Relaxed structures from a DFT study of a Ga vacancy near the interface of pseudomorphic Al0.5Ga0.5N on GaN(0001)

They can include metastable forms and reference structures, such as a clean host or a free molecule. Learned potentials proposed many of the starting structures, and made any amorphous part.

A periodic cell (Al80Ga239N320, charge -2, net moment 1 μB), relaxed in HSE06:
639
Lattice="12.7344 11.0283 0 -12.7344 11.0283 0 0 0 25.6158" pbc="T T T"
N -0.001 1.837 0.713
N -4.777 4.594 0.682
N -1.59 4.597 0.721
N 1.591 4.593 0.672
N 4.779 4.597 0.709
N -6.368 7.351 0.682
N -3.18 7.353 0.727
N -0.003 7.352 0.677
N 3.185 7.357 0.712
N 6.367 7.352 0.673
N -11.141 10.108 0.718
N -7.961 10.106 0.673
N -4.773 10.11 0.724
N -1.593 10.108 0.682
N 1.594 10.111 0.725
N 4.774 10.109 0.68
N 7.96 10.111 0.725
N 11.139 10.107 0.679
N -9.553 12.863 0.665
N -6.363 12.866 0.71
N -3.186 12.865 0.679
N 0.002 12.868 0.727
N 3.181 12.866 0.682
N 6.369 12.868 0.727
N 9.548 12.865 0.68
N -4.776 15.623 0.673
N -1.591 15.624 0.726
N 1.589 15.623 0.683
N 4.777 15.626 0.728
N -3.184 18.381 0.726
N -0.004 18.379 0.681
N 3.185 18.383 0.727
Ga -3.186 3.673 1.339
Ga 0.008 3.675 1.343
Ga 3.187 3.668 1.34
Ga -4.78 6.432 1.34
Ga 1.591 6.43 1.329
Ga 4.78 6.433 1.35
Ga -6.376 9.192 1.342
Ga -0.004 9.186 1.339
Ga 6.362 9.182 1.341
Ga -7.964 11.947 1.338
Ga -1.6 11.946 1.34
Ga 4.771 11.943 1.339
Ga 11.141 11.944 1.339
Ga -3.195 14.703 1.342
Ga 3.178 14.703 1.339
Ga -4.786 17.455 1.343
Ga 1.586 17.462 1.341
Ga -0.003 20.218 1.341
Ga -1.583 6.435 1.354
Ga -9.546 9.2 1.357
Ga -3.18 9.194 1.354
Ga 3.19 9.19 1.352
Ga 9.555 9.192 1.354
Ga 1.596 11.95 1.353
Ga 7.965 11.949 1.353
Ga -11.135 11.952 1.35
Ga -4.776 11.953 1.354
Ga -6.365 14.705 1.351
Ga 0.003 14.709 1.353
Ga 6.373 14.708 1.353
Ga -1.589 17.465 1.354
Ga 4.78 17.468 1.354
N -3.183 3.675 3.297
N 0.001 3.671 3.289
N 3.191 3.669 3.279
N -4.775 6.432 3.298
N -1.585 6.432 3.307
N 1.594 6.436 3.28
N 4.773 6.445 3.281
N -9.549 9.196 3.306
N -6.369 9.189 3.296
N -3.18 9.189 3.306
N 0 9.188 3.297
N 3.185 9.195 3.303
N 6.365 9.191 3.295
N 9.55 9.189 3.305
N -11.152 11.946 3.281
N -7.952 11.945 3.273
N -4.771 11.945 3.302
N -1.593 11.946 3.297
N 1.594 11.95 3.306
N 4.774 11.949 3.297
N 11.137 11.944 3.295
N 7.96 11.95 3.305
N -6.361 14.697 3.281
N -3.187 14.703 3.296
N 0.002 14.706 3.306
N 3.182 14.705 3.298
N 6.37 14.708 3.306
N -4.783 17.457 3.297
N -1.593 17.461 3.305
N 1.59 17.462 3.298
N 4.777 17.465 3.306
N -0.003 20.215 3.295
Ga 0.009 1.833 3.935
Ga -4.77 4.596 3.939
Ga -1.58 4.589 3.938
Ga 1.623 4.578 3.894
Ga 0.013 7.347 3.941
Ga 3.191 7.345 3.934
Ga -6.365 7.358 3.941
Ga -3.179 7.35 3.938
Ga -11.143 10.123 3.949
Ga -4.779 10.111 3.938
Ga -1.59 10.109 3.939
Ga 1.593 10.107 3.937
Ga 4.778 10.108 3.939
Ga 7.956 10.107 3.937
Ga 11.144 10.107 3.939
Ga -6.378 12.87 3.938
Ga -3.189 12.868 3.941
Ga -0.003 12.866 3.936
Ga 3.185 12.868 3.939
Ga 6.367 12.867 3.936
Ga 9.555 12.865 3.94
Ga -1.6 15.621 3.938
Ga 1.591 15.627 3.939
Ga 4.775 15.627 3.936
Ga -3.194 18.374 3.939
Ga -0.003 18.383 3.941
Ga 3.182 18.39 3.939
Ga 4.775 4.592 3.989
Ga 6.355 7.343 3.952
Ga -7.96 10.129 3.954
Ga -9.549 12.866 3.992
Ga -4.793 15.615 3.954
N 1.369 4.724 5.803
N 4.899 4.687 5.836
N -9.568 12.709 5.838
N -0.012 1.822 5.891
N -4.775 4.593 5.896
N -1.598 4.59 5.897
N -6.359 7.343 5.897
N -3.177 7.349 5.896
N 0.003 7.363 5.899
N 3.191 7.37 5.891
N 6.381 7.393 5.899
N -11.172 10.073 5.898
N -7.938 10.086 5.901
N -4.769 10.105 5.895
N -1.589 10.11 5.896
N 1.594 10.114 5.895
N 4.778 10.122 5.896
N 7.963 10.123 5.894
N 11.134 10.101 5.896
N -6.364 12.862 5.889
N -3.181 12.86 5.896
N 0.001 12.866 5.895
N 3.184 12.871 5.896
N 6.367 12.871 5.895
N 9.551 12.867 5.897
N -4.749 15.615 5.901
N -1.585 15.616 5.895
N 1.594 15.623 5.896
N 4.776 15.624 5.894
N -3.187 18.378 5.895
N -0.009 18.365 5.896
N 3.183 18.377 5.895
Ga -3.184 3.674 6.531
Ga -4.77 6.432 6.529
Ga -1.581 6.428 6.53
Ga 4.78 6.395 6.52
Ga -9.551 9.208 6.518
Ga -6.366 9.19 6.529
Ga -3.183 9.191 6.528
Ga 0.002 9.196 6.53
Ga 3.192 9.192 6.529
Ga 6.373 9.2 6.531
Ga 9.544 9.185 6.527
Ga -1.595 11.949 6.528
Ga 1.592 11.949 6.528
Ga 11.146 11.937 6.53
Ga -11.108 11.958 6.52
Ga -8.003 11.988 6.514
Ga -4.792 11.954 6.525
Ga 4.776 11.952 6.529
Ga 7.961 11.952 6.529
Ga -6.428 14.719 6.514
Ga -3.186 14.701 6.529
Ga 0.001 14.705 6.528
Ga 3.184 14.708 6.528
Ga 6.367 14.707 6.528
Ga -4.793 17.45 6.518
Ga -1.601 17.453 6.527
Ga 1.591 17.465 6.526
Ga 4.775 17.467 6.526
Ga -0.007 20.206 6.53
Ga -0.016 3.63 6.558
Ga 1.623 6.47 6.558
N -3.188 3.677 8.489
N -0.013 3.672 8.5
N -4.774 6.432 8.488
N -1.592 6.434 8.492
N 1.588 6.446 8.498
N 4.778 6.448 8.492
N -9.553 9.188 8.487
N -6.365 9.185 8.49
N -3.183 9.19 8.49
N -0.002 9.195 8.489
N 3.183 9.195 8.492
N 6.368 9.201 8.492
N 9.547 9.189 8.49
N -11.155 11.935 8.492
N -7.959 11.942 8.487
N -4.777 11.946 8.49
N -1.592 11.948 8.488
N 1.591 11.95 8.49
N 11.138 11.945 8.49
N 4.774 11.952 8.488
N 7.957 11.951 8.491
N -6.365 14.704 8.489
N -3.181 14.702 8.491
N 0.001 14.704 8.49
N 3.183 14.706 8.487
N 6.365 14.706 8.49
N -4.777 17.462 8.485
N -1.595 17.457 8.49
N 1.59 17.46 8.487
N 4.775 17.461 8.489
N -0.008 20.21 8.492
N 3.165 3.686 8.674
Ga 0.01 1.832 9.123
Ga -4.775 4.596 9.119
Ga -1.591 4.593 9.125
Ga 1.618 4.581 9.111
Ga 4.735 4.577 9.075
Ga 3.192 7.344 9.123
Ga 6.361 7.349 9.111
Ga -6.366 7.355 9.117
Ga -3.184 7.352 9.12
Ga 0.003 7.353 9.122
Ga -11.145 10.114 9.114
Ga -7.962 10.123 9.107
Ga -4.781 10.112 9.117
Ga -1.593 10.112 9.118
Ga 1.592 10.108 9.121
Ga 4.776 10.11 9.118
Ga 7.957 10.11 9.121
Ga 11.142 10.108 9.117
Ga -9.556 12.908 9.072
Ga -6.385 12.874 9.108
Ga -3.191 12.867 9.115
Ga -0.004 12.866 9.12
Ga 3.183 12.868 9.118
Ga 6.366 12.867 9.121
Ga 9.555 12.867 9.119
Ga -4.79 15.619 9.107
Ga -1.598 15.62 9.12
Ga 1.591 15.626 9.117
Ga 4.773 15.626 9.12
Ga -3.192 18.376 9.116
Ga -0.004 18.379 9.117
Ga 3.181 18.386 9.116
N -0.008 1.835 11.09
N -4.778 4.596 11.079
N -1.605 4.595 11.088
N 1.56 4.616 11.108
N 4.794 4.61 11.099
N -6.366 7.35 11.078
N -3.189 7.351 11.084
N -0.005 7.362 11.082
N 3.178 7.356 11.091
N 6.372 7.362 11.079
N -11.151 10.099 11.084
N -7.956 10.102 11.076
N -4.778 10.107 11.084
N -1.592 10.114 11.079
N 1.587 10.111 11.085
N 4.776 10.115 11.08
N 7.956 10.112 11.085
N 11.141 10.109 11.08
N -9.552 12.84 11.094
N -6.37 12.864 11.084
N -3.182 12.867 11.078
N -0.004 12.865 11.084
N 3.184 12.869 11.078
N 6.362 12.867 11.085
N 9.55 12.868 11.08
N -4.768 15.626 11.076
N -1.593 15.621 11.084
N 1.593 15.624 11.078
N 4.771 15.622 11.083
N -3.187 18.379 11.083
N -0.001 18.377 11.079
N 3.179 18.376 11.082
Ga 3.18 3.675 11.645
Ga -3.189 3.675 11.719
Ga -0.002 3.679 11.711
Ga -4.779 6.432 11.717
Ga -1.591 6.435 11.707
Ga 1.585 6.434 11.722
Ga 4.78 6.43 11.703
Ga -9.55 9.194 11.7
Ga -6.373 9.19 11.712
Ga -3.185 9.193 11.705
Ga -0.005 9.192 11.718
Ga 3.184 9.19 11.706
Ga 6.364 9.189 11.715
Ga 9.551 9.19 11.705
Ga -11.137 11.946 11.702
Ga -7.968 11.946 11.708
Ga -1.598 11.948 11.716
Ga 1.592 11.949 11.706
Ga 4.771 11.946 11.718
Ga 7.96 11.949 11.707
Ga 11.141 11.946 11.717
Ga -4.781 11.951 11.701
Ga -6.371 14.71 11.698
Ga -3.19 14.704 11.713
Ga 0 14.706 11.706
Ga 3.179 14.704 11.717
Ga 6.366 14.706 11.707
Ga -4.782 17.458 11.711
Ga -1.594 17.461 11.704
Ga 1.588 17.461 11.715
Ga 4.775 17.464 11.704
Ga -0.004 20.215 11.714
N -3.219 3.659 13.69
N 0.021 3.691 13.673
N 3.15 3.659 13.668
N -4.807 6.415 13.688
N 1.558 6.425 13.697
N -1.564 6.452 13.666
N 4.805 6.459 13.669
N -9.522 9.206 13.663
N -6.397 9.17 13.687
N -3.154 9.208 13.664
N -0.032 9.177 13.69
N 3.213 9.213 13.666
N 6.336 9.177 13.689
N 9.579 9.207 13.664
N -7.986 11.925 13.69
N -1.622 11.931 13.688
N 4.744 11.933 13.689
N 11.107 11.928 13.69
N -11.12 11.96 13.668
N -4.743 11.963 13.663
N 1.621 11.967 13.664
N 7.987 11.967 13.665
N -6.333 14.72 13.666
N -3.213 14.687 13.687
N 0.03 14.722 13.664
N 3.152 14.688 13.688
N 6.395 14.723 13.665
N -4.807 17.445 13.687
N 1.56 17.443 13.687
N -1.563 17.478 13.664
N 4.805 17.478 13.663
N -0.034 20.198 13.688
Al 1.595 4.592 14.248
Al -9.553 12.872 14.244
Ga 0 1.838 14.277
Al -4.778 4.595 14.266
Ga -1.591 4.596 14.28
Ga 4.769 4.593 14.256
Al -6.37 7.352 14.264
Ga -3.182 7.354 14.278
Al -0.002 7.353 14.267
Ga 3.186 7.355 14.277
Al 6.364 7.352 14.263
Ga -11.142 10.111 14.275
Al -7.961 10.11 14.261
Ga -4.775 10.112 14.275
Al -1.595 10.11 14.265
Ga 1.593 10.112 14.278
Al 4.773 10.11 14.265
Ga 7.96 10.111 14.277
Al 11.139 10.108 14.264
Ga -6.367 12.868 14.272
Al -3.187 12.866 14.263
Ga 0.001 12.869 14.278
Al 3.181 12.867 14.266
Ga 6.368 12.869 14.279
Al 9.548 12.866 14.266
Al -4.78 15.622 14.261
Ga -1.592 15.624 14.276
Al 1.589 15.624 14.265
Ga 4.776 15.626 14.278
Ga -3.184 18.381 14.276
Al -0.004 18.38 14.264
Ga 3.184 18.384 14.276
N 0.025 1.854 16.24
N -4.81 4.577 16.165
N -1.567 4.614 16.241
N 1.558 4.578 16.156
N 4.803 4.613 16.23
N -6.401 7.333 16.163
N -0.036 7.336 16.166
N 6.336 7.336 16.163
N -3.157 7.37 16.239
N 3.211 7.372 16.24
N -11.115 10.123 16.238
N -7.992 10.088 16.162
N -4.748 10.126 16.237
N -1.626 10.092 16.164
N 1.619 10.128 16.24
N 4.742 10.093 16.164
N 7.987 10.127 16.239
N 11.109 10.09 16.163
N -9.585 12.848 16.154
N -3.216 12.848 16.162
N 3.15 12.849 16.164
N 9.516 12.848 16.164
N -6.338 12.882 16.237
N 0.028 12.884 16.239
N 6.394 12.884 16.24
N -4.806 15.606 16.162
N -1.563 15.64 16.238
N 1.559 15.605 16.163
N 4.803 15.64 16.239
N -3.155 18.398 16.238
N -0.033 18.361 16.163
N 3.211 18.396 16.238
Ga -3.194 3.671 16.805
Al 0.005 3.68 16.793
Ga 3.174 3.671 16.791
Ga -4.786 6.429 16.804
Al -1.589 6.437 16.8
Ga 1.582 6.426 16.797
Al 4.779 6.435 16.792
Al -9.547 9.193 16.797
Ga -6.378 9.186 16.802
Al -3.18 9.194 16.799
Ga -0.011 9.186 16.804
Al 3.188 9.194 16.799
Ga 6.357 9.185 16.803
Al 9.555 9.193 16.799
Ga -7.971 11.944 16.794
Ga -1.603 11.943 16.804
Ga 4.765 11.943 16.805
Ga 11.133 11.942 16.803
Al -11.137 11.951 16.792
Al -4.772 11.951 16.797
Al 1.596 11.951 16.801
Al 7.963 11.951 16.8
Al -6.365 14.708 16.791
Ga -3.194 14.7 16.802
Al 0.004 14.708 16.8
Ga 3.173 14.7 16.805
Al 6.371 14.708 16.801
Ga -4.785 17.457 16.801
Al -1.588 17.465 16.799
Ga 1.582 17.457 16.804
Al 4.779 17.465 16.8
Ga -0.01 20.213 16.802
N 0.033 3.697 18.691
N -1.559 6.454 18.696
N 4.809 6.454 18.69
N -9.517 9.209 18.693
N -3.15 9.21 18.695
N 3.217 9.212 18.695
N 9.584 9.21 18.694
N -11.109 11.967 18.69
N -4.741 11.967 18.693
N 1.625 11.969 18.696
N 7.991 11.968 18.696
N -6.333 14.725 18.689
N 0.034 14.725 18.696
N 6.4 14.725 18.697
N -1.558 17.481 18.694
N 4.809 17.481 18.695
N -3.217 3.658 18.765
N 3.151 3.658 18.756
N -4.808 6.415 18.765
N 1.559 6.416 18.76
N -6.399 9.171 18.763
N -0.032 9.174 18.765
N 6.335 9.174 18.764
N -7.991 11.929 18.758
N -1.623 11.93 18.764
N 4.743 11.931 18.765
N 11.109 11.929 18.764
N -3.215 14.686 18.763
N 3.151 14.687 18.766
N -4.807 17.444 18.762
N 1.559 17.443 18.764
N -0.033 20.2 18.763
Ga 0.008 1.843 19.328
Al -4.782 4.593 19.334
Ga -1.583 4.6 19.331
Al 1.586 4.592 19.326
Ga 4.782 4.6 19.325
Al -6.374 7.35 19.333
Al -0.006 7.349 19.33
Al 6.36 7.349 19.328
Ga -3.176 7.358 19.334
Ga 3.191 7.357 19.328
Ga -11.135 10.115 19.329
Al -7.965 10.107 19.328
Ga -4.768 10.115 19.332
Al -1.598 10.107 19.333
Ga 1.599 10.115 19.333
Al 4.769 10.107 19.332
Ga 7.966 10.114 19.333
Al 11.136 10.106 19.331
Al -9.557 12.864 19.325
Ga -6.36 12.872 19.326
Al -3.19 12.864 19.331
Ga 0.007 12.872 19.334
Al 3.177 12.864 19.334
Ga 6.375 12.872 19.335
Al 9.544 12.863 19.332
Al -4.782 15.62 19.328
Ga -1.585 15.629 19.333
Al 1.585 15.621 19.334
Ga 4.783 15.629 19.335
Ga -3.176 18.385 19.332
Al -0.007 18.378 19.332
Ga 3.191 18.386 19.333
N -4.811 4.576 21.226
N 1.556 4.575 21.218
N -6.403 7.332 21.225
N -0.036 7.333 21.223
N 6.332 7.333 21.22
N -7.994 10.088 21.22
N -1.628 10.09 21.225
N 4.74 10.091 21.224
N 11.107 10.089 21.223
N -9.586 12.846 21.216
N -3.218 12.846 21.223
N 3.148 12.847 21.226
N 9.514 12.847 21.224
N -4.81 15.604 21.22
N 1.556 15.604 21.226
N -0.035 18.36 21.224
N 0.029 1.856 21.289
N -1.562 4.613 21.292
N 4.806 4.613 21.285
N -3.154 7.37 21.294
N 3.213 7.371 21.289
N -11.113 10.126 21.29
N -4.745 10.127 21.292
N 1.621 10.128 21.294
N 7.989 10.128 21.294
N -6.336 12.884 21.287
N 0.03 12.885 21.295
N 6.397 12.885 21.296
N -1.561 15.641 21.294
N 4.805 15.641 21.296
N -3.153 18.399 21.293
N 3.214 18.397 21.293
Ga -3.194 3.671 21.864
Al 0.006 3.679 21.861
Ga 3.174 3.67 21.857
Ga -4.786 6.428 21.866
Al -1.587 6.437 21.864
Ga 1.582 6.427 21.86
Al 4.781 6.436 21.859
Al -9.546 9.194 21.863
Ga -6.378 9.186 21.863
Al -3.179 9.194 21.866
Ga -0.011 9.185 21.864
Al 3.189 9.194 21.863
Ga 6.357 9.184 21.863
Al 9.556 9.193 21.865
Ga -7.97 11.942 21.858
Ga -1.603 11.942 21.865
Ga 4.765 11.942 21.866
Ga 11.132 11.941 21.862
Al -11.137 11.951 21.859
Al -4.771 11.951 21.862
Al 1.596 11.951 21.867
Al 7.964 11.95 21.866
Al -6.362 14.708 21.859
Ga -3.195 14.699 21.863
Al 0.004 14.708 21.867
Ga 3.173 14.699 21.866
Al 6.372 14.708 21.867
Ga -4.786 17.455 21.861
Al -1.587 17.465 21.866
Ga 1.581 17.457 21.866
Al 4.78 17.466 21.867
Ga -0.01 20.213 21.863
N -6.331 14.725 23.749
N -3.218 3.657 23.82
N 0.035 3.697 23.753
N 3.15 3.656 23.809
N -4.809 6.414 23.823
N 1.557 6.414 23.815
N -1.557 6.454 23.757
N 4.811 6.455 23.75
N -9.516 9.21 23.754
N -6.4 9.171 23.819
N -3.148 9.211 23.759
N -0.034 9.172 23.82
N 3.219 9.213 23.755
N 6.333 9.172 23.819
N 9.585 9.21 23.759
N -7.993 11.927 23.811
N -1.625 11.928 23.822
N 4.741 11.929 23.822
N 11.107 11.927 23.817
N -11.108 11.967 23.75
N -4.738 11.967 23.754
N 1.627 11.969 23.76
N 7.994 11.968 23.76
N -3.217 14.685 23.818
N 0.035 14.726 23.76
N 3.149 14.686 23.823
N 6.402 14.726 23.761
N -4.809 17.442 23.816
N 1.558 17.443 23.822
N -1.557 17.482 23.759
N 4.81 17.483 23.76
N -0.035 20.198 23.819
Ga 0.006 1.84 24.386
Al -4.778 4.594 24.401
Ga -1.585 4.598 24.39
Al 1.59 4.592 24.395
Ga 4.781 4.598 24.386
Al -0.003 7.35 24.398
Al 6.363 7.349 24.397
Al -6.371 7.352 24.402
Ga -3.177 7.356 24.393
Ga 3.19 7.355 24.386
Ga -11.137 10.113 24.39
Al -7.963 10.108 24.398
Ga -4.771 10.114 24.392
Al -1.596 10.108 24.401
Ga 1.598 10.112 24.392
Al 4.772 10.107 24.4
Ga 7.964 10.112 24.393
Al 11.139 10.107 24.4
Al -9.554 12.864 24.393
Ga -6.362 12.87 24.386
Al -3.189 12.865 24.4
Ga 0.005 12.87 24.393
Al 3.18 12.865 24.401
Ga 6.373 12.87 24.393
Al 9.548 12.864 24.4
Al -4.781 15.621 24.397
Ga -1.589 15.627 24.393
Al 1.587 15.623 24.402
Ga 4.781 15.629 24.394
Ga -3.181 18.383 24.393
Al -0.005 18.379 24.401
Ga 3.189 18.387 24.394
